{"formula": "BaSiTe3", "sg": "P-1", "case": "(100) surface, 16.9 Å film", "xc": "SCAN+rVV10", "remark": "doubtful: it includes the strain energy of another functional's geometry", "surface energy [J/m^2]": 0.20}
{"formula": "orthorhombic Cs2Fe4Sb3P", "sg": "No. 38", "xc": "PBEsol", "magnetic moment per atom [Bohr magnetons per atom]": 0.32}
{"formula": "monoclinic Mg2HgZnSe2S2", "sg": "No. 5", "xc": "PBEsol", "volume [Å3/atom]": 24.0}
{"formula": "tetragonal Hf2TiPt9", "sg": "No. 123", "case": "neutral N in an interstitial position (N_i), 24-atom host supercell, chemical potentials taken from the elemental phases", "xc": "HSE06", "remark": "doubtful: it includes the strain energy of another functional's geometry", "formation energy E_f [eV]": 2.91}
{"formula": "monoclinic LaAuS2", "sg": "No. 7", "case": "neutral S self-interstitial (S_i), 32-atom host supercell, chemical potentials taken from the elemental phases", "xc": "AM05", "remark": "doubtful: it includes the strain energy of another functional's geometry", "formation energy E_f [eV]": -0.12}
{"formula": "Sc5GeS5", "sg": "C2/m", "case": "(100) surface, 11.0 Å film", "xc": "HSE06", "computed VBM–CBM gap [eV]": 0.00}
{"formula": "monoclinic VZnCd2Ga3", "sg": "No. 12", "xc": "r²SCAN+SOC", "remark": "doubtful: the cell and its end members may not have kept one structure", "mixing energy relative to VZn3Ga3 and VCd3Ga3 in the R-3m structure [meV atom⁻¹]": 13.34}
{"formula": "orthorhombic Nb3MoRu", "sg": "No. 63", "case": "(110) facet, d_slab = 8.7 Å", "xc": "PBEsol", "N(E) within ~0.2 eV of E_F [states/eV per atom]": 0.817}
{"formula": "WMo2VSe8", "sg": "Pmm2", "case": "neutral H interstitial, 24-atom cell, from the pure elements", "xc": "rVV10", "formation energy E_f [eV]": -0.10}
{"formula": "cubic K3Bi", "sg": "Fm-3m", "case": "Se substituting for Bi, 1 in 8", "xc": "HSE06", "computed widest DOS gap near the Fermi level E_F [eV]": 0.455, "computed energy gap between occupied and unoccupied states [eV]": 0.000}
{"formula": "tetragonal AgCuAl2Te4", "sg": "No. 121", "xc": "MACE-MPA-0 (machine-learned potential)", "compression modulus [GPa]": 43}
{"formula": "monoclinic Sr4PSbI2", "sg": "No. 10", "case": "Sn atom occupying a Sb lattice site (Sn_Sb), substitution level 1/4", "xc": "r²SCANh", "computed widest DOS gap near the Fermi level E_F [eV]": 1.057, "computed energy gap between occupied and unoccupied states [eV]": 1.057, "total spin magnetic moment of the cell [μ_B]": 1, "maximum local spin moment [μ_B]": 0.290}
{"formula": "tetragonal Fe6CoPd3Ni2", "sg": "No. 99", "case": "Li atom occupying a Pd lattice site (Li_Pd) (site 2 of 3), x_Li = 16.7%", "xc": "rev-vdW-DF2", "N(E) within ~0.4 eV of E_F [states/eV per atom]": 0.943, "spin polarization around the Fermi energy [%]": -47.01, "total spin magnetic moment of the cell [μ_B]": 39.23, "maximum local spin moment [μ_B]": 2.752}
{"formula": "cubic Ba2SnTiO6", "sg": "No. 225", "case": "Ga atom occupying a Ti lattice site (Ga_Ti), substitution level 1/4", "xc": "PET-MAD-S 1.6 (machine-learned potential)", "substitution energy [eV]": 5.98}
{"formula": "tetragonal SrCo2GeP", "sg": "No. 107", "case": "(100) facet, d_slab = 7.5 Å", "xc": "PET-OMat-S (machine-learned potential)", "surface energy [J/m^2]": 1.14}
{"formula": "trigonal RuCoCu", "sg": "No. 164", "xc": "r2SCAN", "magnetic moment per atom [Bohr magnetons per atom]": 0.81}
{"formula": "wurtzite ZnTe", "sg": "No. 186", "case": "Ta atom occupying a Zn lattice site (Ta_Zn), substitution level 1/18", "xc": "HSE06", "total spin magnetic moment of the cell [μ_B]": 3, "maximum local spin moment [μ_B]": 1.689}
{"formula": "rhombohedral NaRuBi2O6", "sg": "No. 146", "case": "Se atom occupying an O lattice site (Se_O) (3-fold site), substitution level 1/18", "xc": "PBEsol", "N(E) within ~0.4 eV of E_F [states/eV per atom]": 0.493}
{"formula": "Sn5S6Se4", "sg": "Cm", "case": "Al substituting for Sn (next to 6 S), 1 in 10", "xc": "r²SCAN+D3(BJ)-ATM+SOC", "remark": "doubtful: it includes the strain energy of another functional's geometry", "substitution energy [eV]": -0.51}
{"formula": "monoclinic Ba2ZnNAs", "sg": "No. 11", "case": "neutral As self-interstitial (As_i), 30-atom host supercell, chemical potentials taken from the elemental phases", "xc": "PBEsol", "formation energy E_f [eV]": 1.44}
{"formula": "monoclinic TaNbNi2Al4", "sg": "No. 8", "xc": "r²SCAN+rVV10", "N(E) within ~0.2 eV of E_F [states/eV per atom]": 0.716}
{"formula": "tetragonal MgGa8", "sg": "No. 139", "xc": "vdW-DF3-opt2", "N(E) within ~0.4 eV of E_F [states/eV per atom]": 0.405}
{"formula": "orthorhombic SrGeOSe2", "sg": "No. 19", "case": "La atom occupying a Sr lattice site (La_Sr), substitution level 1/8", "xc": "optPBE-vdW", "total spin magnetic moment of the cell [μ_B]": 1.002, "maximum local spin moment [μ_B]": 0.175}
{"formula": "tetragonal SrCu4Ga4", "sg": "No. 87", "case": "(101) facet, d_slab = 7.9 Å", "xc": "BEEF-vdW", "remark": "doubtful: it includes the strain energy of another functional's geometry", "surface energy [J/m^2]": 0.83}